DFT results

compound; symmetry; theory; average Hf Bader charge [e]; average C Bader charge [e]; average H Bader charge [e]
C15H15Hf; P63/m; r2SCAN+rVV10; 1.84; -0.19; 0.07